Relaxed structures from a DFT study of Co on Ge's site at the perfect screw dislocation in Ge (Fd-3m)

They can include metastable forms and reference structures, such as a clean host or a free molecule. Learned potentials proposed many of the starting structures, and made any amorphous part.

The defect in the dipole's cell (CoGe575, charge +1, net moment 1.9 μB), relaxed in r2SCAN:
576
Lattice="21.2816 -19.7002 2.0054 20.7081 19.7002 -2.014 0 0 16.0607" pbc="T T T"
Ge 30.175 10.255 -1.014
Ge 27.84 9.484 -0.789
Ge 13.865 6.906 -0.657
Ge 13.867 9.366 -0.722
Ge 25.531 6.199 -0.581
Ge 16.186 10.206 -0.586
Ge 23.177 10.278 -0.578
Ge 16.181 12.669 -0.551
Ge 25.487 13.589 -0.617
Ge 18.556 6.138 -0.491
Ge 20.871 6.979 -0.485
Ge 20.858 9.441 -0.531
Ge 23.167 12.743 -0.524
Ge 18.497 13.506 -0.479
Ge 18.592 3.679 -0.34
Ge 18.472 15.967 -0.34
Ge 20.779 16.819 -0.321
Ge 20.712 19.276 -0.059
Ge 16.452 0.382 -0.023
Ge 23.361 0.44 -0.021
Ge 40.802 0.403 0
Ge 14.193 -0.47 0.055
Ge 5.834 0.472 0.083
Ge 30.074 0.575 0.171
Ge 25.76 -3.644 0.435
Ge 14.116 -2.934 0.38
Ge 5.712 2.922 0.375
Ge 36.07 3.626 0.386
Ge 33.757 2.757 0.5
Ge 28.068 -2.769 0.577
Ge 8.044 3.675 0.633
Ge 11.827 -6.292 0.746
Ge 11.836 -3.872 0.669
Ge 8.042 6.156 0.738
Ge 30.438 -6.921 0.908
Ge 31.361 6.982 0.862
Ge 31.364 9.44 0.943
Ge 30.447 -9.404 0.974
Ge 10.353 9.432 1.017
Ge 9.472 -6.984 1.078
Ge 10.355 6.961 1.096
Ge 32.765 -6.152 1.236
Ge 29.011 6.294 1.192
Ge 12.69 10.202 1.238
Ge 32.752 -3.672 1.34
Ge 29.004 3.881 1.264
Ge 26.678 10.287 1.273
Ge 26.674 12.757 1.338
Ge 7.063 -2.774 1.435
Ge 12.752 2.803 1.408
Ge 15.05 6.109 1.398
Ge 24.365 6.998 1.445
Ge 17.36 9.403 1.438
Ge 24.354 9.462 1.412
Ge 15.005 13.487 1.444
Ge 26.731 2.939 1.546
Ge 22.046 6.165 1.53
Ge 17.37 6.942 1.49
Ge 19.678 10.241 1.476
Ge 19.666 12.701 1.522
Ge 21.981 13.542 1.509
Ge 4.749 -3.641 1.556
Ge 35.088 -2.93 1.588
Ge 15.072 3.646 1.553
Ge 10.755 -0.565 1.679
Ge 19.77 2.858 1.702
Ge 22.079 3.704 1.677
Ge 21.948 16.002 1.657
Ge 34.953 -0.482 1.876
Ge 17.552 -0.45 2.042
Ge 2.286 0.439 1.984
Ge 12.972 0.374 1.97
Ge 19.856 0.404 1.994
Ge 37.279 0.375 1.983
Ge 26.85 0.515 2.027
Ge 24.531 -0.361 2.059
Ge 6.973 -0.338 2.113
Ge 20.036 -16.84 2.272
Ge 22.341 -15.983 2.295
Ge 22.269 -3.677 2.325
Ge 17.6 -2.908 2.288
Ge 37.248 2.825 2.348
Ge 22.319 -13.523 2.437
Ge 19.965 -6.989 2.45
Ge 15.29 -3.749 2.389
Ge 24.586 -2.819 2.394
Ge 4.54 3.743 2.388
Ge 17.656 -12.762 2.475
Ge 24.633 -12.68 2.516
Ge 17.65 -10.297 2.532
Ge 19.969 -9.453 2.491
Ge 15.303 -6.208 2.528
Ge 22.282 -6.141 2.465
Ge 15.335 -13.605 2.563
Ge 24.632 -10.217 2.554
Ge 26.948 -6.91 2.638
Ge 10.625 -2.891 2.616
Ge 32.546 3.626 2.63
Ge 12.989 -9.491 2.732
Ge 26.949 -9.372 2.699
Ge 12.99 -7.041 2.741
Ge 29.247 -3.528 2.769
Ge 29.935 0.557 2.768
Ge 9.198 3.011 2.766
Ge 32.54 6.099 2.788
Ge 29.257 -6.049 2.855
Ge 9.102 0.601 3.049
Ge 30.176 10.265 3.008
Ge 33.971 -7.044 3.238
Ge 8.299 -6.13 3.157
Ge 30.201 2.952 3.162
Ge 11.545 6.121 3.173
Ge 8.313 -3.655 3.28
Ge 11.55 3.649 3.318
Ge 27.851 7.013 3.267
Ge 13.859 9.402 3.297
Ge 27.846 9.476 3.259
Ge 31.595 -2.866 3.37
Ge 13.87 6.936 3.363
Ge 16.185 10.216 3.429
Ge 23.173 10.269 3.434
Ge 25.482 13.575 3.386
Ge 18.547 6.131 3.521
Ge 25.535 6.181 3.45
Ge 20.865 6.972 3.526
Ge 20.854 9.433 3.481
Ge 16.175 12.676 3.462
Ge 23.165 12.733 3.488
Ge 18.491 13.515 3.537
Ge 36.27 -3.754 3.587
Ge 3.543 -2.838 3.624
Ge 16.266 2.82 3.619
Ge 25.565 3.714 3.57
Ge 38.579 -2.912 3.687
Ge 23.252 2.886 3.705
Ge 18.579 3.669 3.669
Ge 18.465 15.977 3.677
Ge 20.771 16.824 3.699
Ge 38.521 -0.453 3.929
Co 28.056 -0.398 3.866
Ge 3.377 -0.393 3.981
Ge 21.029 -0.421 4.026
Ge 16.316 0.372 3.996
Ge 23.32 0.431 4.005
Ge 33.884 0.376 3.997
Ge 40.824 0.4 3.984
Ge 20.689 19.28 3.981
Ge 13.993 -0.485 4.104
Ge 5.635 0.46 4.064
Ge 23.518 -16.807 4.276
Ge 18.855 -16.028 4.312
Ge 18.769 -3.728 4.312
Ge 21.077 -2.877 4.294
Ge 31.623 -0.534 4.28
Ge 18.79 -6.189 4.45
Ge 14.113 -2.935 4.394
Ge 5.71 2.924 4.392
Ge 36.057 3.644 4.417
Ge 18.83 -13.566 4.462
Ge 25.805 -13.499 4.526
Ge 21.147 -12.719 4.454
Ge 21.141 -10.256 4.501
Ge 23.46 -9.412 4.547
Ge 16.475 -7.028 4.523
Ge 23.455 -6.947 4.501
Ge 25.785 -3.635 4.461
Ge 14.16 -12.792 4.618
Ge 16.477 -9.49 4.555
Ge 25.776 -6.106 4.608
Ge 11.779 -3.686 4.646
Ge 33.735 2.803 4.56
Ge 28.126 -12.682 4.702
Ge 14.162 -10.334 4.69
Ge 28.125 -10.223 4.72
Ge 11.781 -6.166 4.748
Ge 28.052 -2.643 4.717
Ge 7.989 3.862 4.688
Ge 7.998 6.283 4.769
Ge 30.451 -6.964 4.902
Ge 31.351 6.934 4.866
Ge 30.45 -9.432 4.971
Ge 10.358 9.438 5.032
Ge 31.352 9.405 4.95
Ge 9.466 -6.968 5.105
Ge 10.352 6.975 5.104
Ge 32.808 -6.285 5.23
Ge 29.039 6.113 5.214
Ge 32.816 -3.864 5.303
Ge 29.047 3.62 5.295
Ge 12.689 10.215 5.282
Ge 26.66 10.309 5.285
Ge 7.073 -2.816 5.416
Ge 15.047 6.093 5.41
Ge 24.347 9.461 5.427
Ge 26.657 12.768 5.357
Ge 12.762 2.764 5.454
Ge 26.749 2.769 5.531
Ge 22.037 6.166 5.543
Ge 17.368 6.936 5.505
Ge 24.355 6.995 5.457
Ge 17.359 9.4 5.451
Ge 19.679 10.24 5.489
Ge 19.67 12.703 5.532
Ge 15.007 13.487 5.466
Ge 21.987 13.546 5.52
Ge 4.754 -3.662 5.557
Ge 35.096 -2.938 5.596
Ge 15.079 3.624 5.571
Ge 9.069 0.553 5.692
Ge 19.759 2.857 5.712
Ge 22.066 3.705 5.682
Ge 21.959 16.009 5.667
Ge 26.875 0.237 5.802
Ge 35.137 -0.474 5.903
Ge 17.546 -0.455 6.006
Ge 6.854 -0.387 5.978
Ge 24.508 -0.416 6.032
Ge 19.833 0.4 5.976
Ge 37.407 0.375 5.988
Ge 12.854 0.329 6.132
Ge 2.282 0.436 6.05
Ge 20.04 -16.845 6.28
Ge 22.346 -15.995 6.305
Ge 22.238 -3.703 6.34
Ge 17.589 -2.911 6.293
Ge 22.323 -13.534 6.45
Ge 15.282 -3.758 6.407
Ge 24.544 -2.861 6.396
Ge 37.267 2.819 6.352
Ge 4.537 3.741 6.401
Ge 17.652 -12.758 6.494
Ge 24.637 -12.692 6.53
Ge 17.647 -10.297 6.549
Ge 19.963 -9.458 6.509
Ge 19.954 -6.999 6.469
Ge 15.298 -6.219 6.535
Ge 22.267 -6.159 6.483
Ge 15.334 -13.596 6.592
Ge 24.629 -10.233 6.569
Ge 9.199 2.878 6.634
Ge 12.975 -9.503 6.716
Ge 26.954 -9.421 6.708
Ge 12.976 -7.039 6.705
Ge 26.947 -6.957 6.651
Ge 29.265 -3.689 6.722
Ge 32.498 3.632 6.695
Ge 10.626 -3.019 6.779
Ge 32.52 6.107 6.818
Ge 29.269 -6.151 6.856
Ge 31.688 -0.619 6.942
Ge 30.171 10.243 7.015
Ge 10.725 -0.609 7.066
Ge 8.277 -6.127 7.182
Ge 31.612 -3.029 7.235
Ge 11.525 6.114 7.181
Ge 27.841 7.006 7.221
Ge 27.838 9.463 7.237
Ge 33.968 -7.028 7.299
Ge 8.274 -3.656 7.329
Ge 30.187 2.858 7.348
Ge 11.51 3.639 7.302
Ge 13.867 9.364 7.306
Ge 25.541 6.137 7.428
Ge 13.865 6.905 7.372
Ge 16.185 10.206 7.443
Ge 23.176 10.278 7.449
Ge 25.486 13.589 7.412
Ge 25.567 3.654 7.548
Ge 18.553 6.138 7.538
Ge 20.869 6.979 7.543
Ge 20.856 9.441 7.499
Ge 16.181 12.669 7.477
Ge 23.166 12.744 7.506
Ge 36.272 -3.755 7.598
Ge 3.563 -2.841 7.629
Ge 16.282 2.828 7.645
Ge 18.497 13.507 7.55
Ge 38.576 -2.91 7.712
Ge 23.239 2.873 7.702
Ge 18.588 3.678 7.687
Ge 18.473 15.968 7.688
Ge 20.778 16.821 7.709
Ge 33.826 0.319 7.87
Ge 38.513 -0.455 7.986
Ge 3.516 -0.391 8.002
Ge 20.983 -0.428 8.02
Ge 27.825 -0.425 8.031
Ge 16.451 0.38 8.002
Ge 23.283 0.419 7.979
Ge 40.799 0.403 8.02
Ge 20.71 19.278 7.965
Ge 14.191 -0.47 8.083
Ge 5.835 0.472 8.113
Ge 23.511 -16.805 8.301
Ge 18.864 -16.025 8.322
Ge 18.754 -3.727 8.325
Ge 21.059 -2.882 8.307
Ge 30.035 0.539 8.309
Ge 14.114 -2.936 8.41
Ge 5.712 2.922 8.405
Ge 36.065 3.621 8.421
Ge 18.835 -13.566 8.473
Ge 21.148 -12.723 8.465
Ge 21.139 -10.263 8.515
Ge 16.462 -7.03 8.541
Ge 23.449 -6.964 8.514
Ge 18.778 -6.189 8.465
Ge 25.754 -3.669 8.461
Ge 33.751 2.755 8.54
Ge 25.806 -13.5 8.55
Ge 14.143 -12.778 8.639
Ge 16.469 -9.491 8.572
Ge 23.456 -9.423 8.561
Ge 25.767 -6.129 8.614
Ge 28.08 -2.835 8.637
Ge 14.143 -10.309 8.705
Ge 11.834 -3.876 8.699
Ge 8.044 3.673 8.664
Ge 28.12 -12.666 8.77
Ge 28.123 -10.213 8.768
Ge 11.824 -6.297 8.776
Ge 8.042 6.152 8.77
Ge 30.461 -6.979 8.925
Ge 31.349 6.967 8.895
Ge 30.46 -9.443 8.997
Ge 31.357 9.429 8.973
Ge 9.47 -6.993 9.107
Ge 10.357 6.954 9.13
Ge 10.357 9.42 9.054
Ge 28.997 6.269 9.224
Ge 32.775 -6.172 9.263
Ge 28.988 3.847 9.296
Ge 12.694 10.193 9.27
Ge 26.679 10.281 9.296
Ge 32.776 -3.693 9.358
Ge 12.752 2.805 9.441
Ge 15.049 6.109 9.43
Ge 24.357 9.449 9.428
Ge 26.673 12.753 9.364
Ge 7.062 -2.774 9.465
Ge 17.37 6.941 9.521
Ge 24.37 6.979 9.452
Ge 17.359 9.403 9.469
Ge 19.677 10.241 9.507
Ge 15.009 13.483 9.475
Ge 21.979 13.543 9.538
Ge 4.747 -3.641 9.587
Ge 35.105 -2.937 9.614
Ge 26.712 2.898 9.594
Ge 15.073 3.646 9.585
Ge 22.046 6.16 9.554
Ge 19.664 12.702 9.553
Ge 10.758 -0.565 9.711
Ge 19.766 2.854 9.728
Ge 22.076 3.698 9.698
Ge 21.946 16.003 9.688
Ge 34.985 -0.487 9.892
Ge 24.376 -0.406 10.046
Ge 2.285 0.439 10.011
Ge 12.975 0.375 10.002
Ge 19.841 0.4 10.021
Ge 26.634 0.438 9.95
Ge 37.301 0.374 10.003
Ge 17.541 -0.452 10.073
Ge 6.972 -0.338 10.145
Ge 20.035 -16.841 10.3
Ge 22.34 -15.985 10.324
Ge 22.237 -3.7 10.349
Ge 17.594 -2.911 10.319
Ge 15.285 -3.752 10.42
Ge 24.544 -2.852 10.399
Ge 37.254 2.823 10.377
Ge 4.54 3.742 10.418
Ge 22.317 -13.526 10.467
Ge 17.652 -12.767 10.506
Ge 24.632 -12.685 10.546
Ge 19.962 -9.462 10.521
Ge 19.953 -7.001 10.48
Ge 22.267 -6.159 10.494
Ge 15.331 -13.609 10.595
Ge 17.645 -10.304 10.562
Ge 24.631 -10.224 10.585
Ge 15.298 -6.212 10.559
Ge 10.625 -2.892 10.646
Ge 26.947 -9.381 10.729
Ge 26.953 -6.924 10.668
Ge 32.547 3.641 10.673
Ge 12.983 -9.498 10.763
Ge 12.985 -7.046 10.772
Ge 29.312 -3.665 10.758
Ge 9.199 3.01 10.798
Ge 32.544 6.11 10.823
Ge 29.292 -6.134 10.869
Ge 30.098 0.591 10.944
Ge 30.176 10.267 11.038
Ge 9.102 0.6 11.081
Ge 8.298 -6.133 11.185
Ge 30.198 3.002 11.219
Ge 11.544 6.124 11.211
Ge 33.978 -7.054 11.268
Ge 8.313 -3.656 11.309
Ge 27.846 7.021 11.292
Ge 13.86 9.401 11.333
Ge 27.844 9.48 11.286
Ge 31.627 -2.904 11.389
Ge 11.55 3.65 11.353
Ge 13.87 6.934 11.397
Ge 25.483 13.574 11.413
Ge 25.526 6.195 11.471
Ge 20.855 9.431 11.509
Ge 16.186 10.215 11.462
Ge 23.176 10.263 11.456
Ge 16.174 12.675 11.497
Ge 23.166 12.729 11.512
Ge 36.278 -3.758 11.618
Ge 25.543 3.738 11.592
Ge 18.55 6.129 11.551
Ge 20.869 6.968 11.554
Ge 18.49 13.515 11.57
Ge 38.585 -2.913 11.718
Ge 3.541 -2.837 11.655
Ge 16.269 2.82 11.651
Ge 23.24 2.89 11.732
Ge 18.584 3.666 11.701
Ge 18.464 15.977 11.712
Ge 20.77 16.824 11.732
Ge 27.977 -0.346 11.895
Ge 38.534 -0.454 11.957
Ge 3.374 -0.392 12.011
Ge 16.322 0.373 12.034
Ge 23.283 0.436 12.035
Ge 33.974 0.374 12.024
Ge 40.833 0.401 12.013
Ge 20.688 19.28 12.016
Ge 13.998 -0.484 12.139
Ge 21.004 -0.421 12.061
Ge 5.633 0.461 12.095
Ge 23.518 -16.807 12.305
Ge 18.858 -16.028 12.343
Ge 18.766 -3.729 12.344
Ge 21.072 -2.878 12.325
Ge 31.764 -0.575 12.298
Ge 14.114 -2.934 12.426
Ge 5.709 2.925 12.423
Ge 36.068 3.646 12.448
Ge 18.832 -13.566 12.492
Ge 21.147 -12.72 12.484
Ge 21.14 -10.257 12.531
Ge 23.454 -6.951 12.527
Ge 18.789 -6.189 12.48
Ge 25.747 -3.639 12.473
Ge 25.805 -13.501 12.557
Ge 14.164 -12.787 12.65
Ge 16.478 -9.488 12.586
Ge 23.459 -9.415 12.576
Ge 16.475 -7.026 12.554
Ge 25.773 -6.107 12.629
Ge 28.063 -2.775 12.597
Ge 33.751 2.803 12.585
Ge 28.125 -12.684 12.733
Ge 14.163 -10.33 12.721
Ge 11.779 -3.685 12.677
Ge 7.989 3.863 12.719
Ge 28.125 -10.226 12.752
Ge 11.781 -6.165 12.779
Ge 7.998 6.284 12.801
Ge 30.463 -6.984 12.944
Ge 31.359 6.956 12.898
Ge 30.453 -9.443 13.01
Ge 31.358 9.422 12.982
Ge 9.466 -6.966 13.134
Ge 10.348 6.982 13.143
Ge 10.353 9.449 13.077
Ge 29.042 6.16 13.249
Ge 32.819 -6.298 13.263
Ge 32.829 -3.879 13.341
Ge 29.046 3.686 13.339
Ge 12.688 10.216 13.318
Ge 26.66 10.315 13.314
Ge 7.073 -2.816 13.445
Ge 15.049 6.093 13.442
Ge 26.657 12.771 13.386
Ge 12.764 2.765 13.486
Ge 17.371 6.934 13.536
Ge 24.353 7.009 13.485
Ge 17.361 9.399 13.482
Ge 24.346 9.469 13.455
Ge 19.682 10.238 13.519
Ge 15.005 13.488 13.502
Ge 21.99 13.541 13.549
Ge 4.754 -3.663 13.586
Ge 35.106 -2.939 13.627
Ge 26.716 2.924 13.601
Ge 15.082 3.624 13.604
Ge 22.04 6.169 13.575
Ge 19.671 12.701 13.563
Ge 9.068 0.553 13.723
Ge 19.763 2.858 13.747
Ge 22.07 3.708 13.72
Ge 21.96 16.006 13.697
Ge 35.187 -0.475 13.942
Ge 26.828 0.48 13.906
Ge 17.557 -0.452 14.05
Ge 6.852 -0.387 14.008
Ge 24.518 -0.383 14.042
Ge 19.849 0.404 14.028
Ge 37.443 0.376 14.027
Ge 2.281 0.437 14.083
Ge 12.855 0.33 14.166
Ge 20.045 -16.843 14.311
Ge 22.349 -15.992 14.336
Ge 17.596 -2.908 14.328
Ge 15.287 -3.754 14.44
Ge 22.255 -3.682 14.368
Ge 24.566 -2.83 14.426
Ge 37.277 2.821 14.383
Ge 4.538 3.744 14.432
Ge 22.325 -13.531 14.48
Ge 17.658 -12.753 14.524
Ge 19.969 -9.45 14.539
Ge 19.963 -6.989 14.498
Ge 22.279 -6.144 14.511
Ge 15.341 -13.592 14.622
Ge 24.639 -12.688 14.561
Ge 17.652 -10.291 14.579
Ge 24.632 -10.227 14.599
Ge 15.303 -6.214 14.566
Ge 12.981 -9.492 14.747
Ge 26.955 -9.409 14.736
Ge 12.98 -7.032 14.736
Ge 26.949 -6.942 14.676
Ge 29.264 -3.645 14.734
Ge 9.199 2.878 14.665
Ge 32.514 3.65 14.714
Ge 10.626 -3.018 14.809
Ge 32.531 6.122 14.845
Ge 29.268 -6.117 14.871
Ge 31.728 -0.61 14.916
Ge 10.724 -0.608 15.096
Ge 8.277 -6.125 15.212
Ge 11.525 6.114 15.213
Ge 33.965 -7.026 15.34
Ge 31.618 -3.013 15.255
Ge 11.51 3.639 15.333
Ge 27.841 7.035 15.26
Ge 8.274 -3.655 15.358
Ge 30.201 2.907 15.362
Ge 36.267 -3.754 15.637
Ge 25.551 3.744 15.608
Ge 38.572 -2.91 15.748
Ge 3.564 -2.842 15.659
Ge 16.285 2.828 15.677
Ge 23.25 2.893 15.745
Ge 33.844 0.323 15.886
Ge 38.518 -0.456 16.033
Ge 3.516 -0.392 16.034
Ge 27.843 -0.344 16.04
Ge 21.037 -0.412 16.073
Ge 23.512 -16.804 16.332
Ge 21.083 -2.868 16.343
Ge 18.871 -16.02 16.353
Ge 18.771 -3.716 16.358
Ge 18.841 -13.561 16.504
Ge 21.153 -12.716 16.495
Ge 21.145 -10.256 16.545
Ge 23.456 -6.951 16.543
Ge 18.789 -6.179 16.495
Ge 25.807 -13.496 16.581
Ge 16.477 -9.483 16.602
Ge 23.461 -9.412 16.59
Ge 16.472 -7.021 16.571
Ge 25.773 -6.109 16.641
Ge 14.153 -12.767 16.667
Ge 14.15 -10.299 16.734
Ge 28.12 -12.658 16.8
Ge 28.122 -10.202 16.797
